{"formula": "MoOI₄_ads → MoI₄_ads + O_ads on silicon-terminated tetragonal MoSi₂(112)", "xc": "r²SCAN+rVV10//rev-vdW-DF2", "remark": "the same calculation in rev-vdW-DF2 missed its lab check; an earlier saddle may be higher", "energy of the activated complex relative to the reactant in the gas phase [eV]": -4.37}
{"formula": "reaction Ru(C2H5)Cp(CO)2* → Ru(C2H5)Cp(CO)* + CO* on Ru(0001) precovered with 1.9 (Cp) per nm²", "case": "1.59 nm² of surface per periodic cell", "xc": "RPBE//rev-vdW-DF2", "energy of the activated complex relative to the reactant in the gas phase [eV]": 0.19, "TS energy shift, covered minus clean surface, gas-referenced [eV]": 0.48}
{"formula": "reaction Mo((CH3)3CN)2(N(CH3)2)2* → Mo((CH3)3CN)2(CH3NCH2)(N(CH3)2)* + H* on Mo(110) precovered with 9.1 NH per nm²", "case": "1.75 nm² of surface per periodic cell", "xc": "r²SCAN+rVV10//rev-vdW-DF2", "remark": "the same calculation in rev-vdW-DF2 missed its lab check on clean surfaces' barriers; the layer rearranges into a higher form than its reference, and a lower one may exist", "energy of the activated complex relative to the reactant in the gas phase [eV]": -0.88}
{"formula": "CH₃CH₂OH* → CH₃CHOH* + H* on Rh(111) precovered with 9.9 CO/nm²", "case": "1.01 nm² of surface per periodic cell", "xc": "optB88-vdW//rev-vdW-DF2", "remark": "the same calculation in rev-vdW-DF2 missed its lab check on clean surfaces' barriers; the barrier may be too high, as the path starts above the reactants' lowest state; the barrier may be too low, as DFT didn't follow the whole path; any barrier to entering the layer is left out", "energy of the activated complex relative to the reactant in the gas phase [eV]": -0.21}
{"formula": "the reaction Ta((CH3)3CN)(N(CH3)2)3* → Ta((CH3)3CN)(CH3NCH2)(N(CH3)2)2* + H* on Si-terminated TaSi2(10-12)", "xc": "RPBE//rev-vdW-DF2", "energy of the activated complex relative to the reactant in the gas phase [eV]": 1.86}
{"formula": "surface reaction Si₃H₈* → SiH₃SiH₂SiH₂* + H* on the Ni-terminated δ-Ni₂Si(100) surface (axes b < a < c)", "xc": "RPBE//rev-vdW-DF2", "remark": "the barrier may be too low, as DFT didn't follow the whole path; it probably has a faster way to split", "energy of the activated complex relative to the reactant in the gas phase [eV]": -2.19}
{"formula": "reaction Cu(acac)2* → Cu(CH3C(O)CHC(CH2)O)(acac)* + H* on Al-terminated θ-CuAl2(001) precovered with 2.7 CH3CH(CH2)CH3 per nm²", "case": "1.83 nm² cell, acac: acetylacetonate", "xc": "rev-vdW-DF2", "remark": "this method missed its lab check on clean surfaces' barriers; the surface itself rearranges; the search may have missed a lower arrangement of the layer", "energy of the activated complex relative to the reactant in the gas phase [eV]": -2.96}
{"formula": "the reaction SiCl3N(C(CH3)(NCH3))(CH3)* → SiCl2N(C(CH3)(NCH3))(CH3)* + Cl* on Si-terminated IrSi(011) (axes b < a < c)", "xc": "r²SCAN+rVV10//rev-vdW-DF2", "remark": "the same calculation in rev-vdW-DF2 missed its lab check; DFT didn't follow the whole path", "energy of the activated complex relative to the reactant in the gas phase [eV]": -1.16}